Computed values

compound & case & theory & remark & bond length Ta-H [Å] & shortest bond length Ta-Ta [Å] & longest bond length Ta-Ta [Å] & bond length Ta-N (to the adsorbate) [Å] \\
\hline
Ta(110) (clean surface) & surface Ta atom (bonded to H and 10 Ta, and to N of the adsorbate; level with the adsorbate-free surface's top heavy atom) beside the adsorbed product of the step NH3 → NH2* + H* (NH3 dissociates at a bond to H), surface coverage 0.81 nm⁻² & r2SCAN+rVV10 & the product may have lower forms & 2.06 & 2.81 & 3.28 & 2.31 \\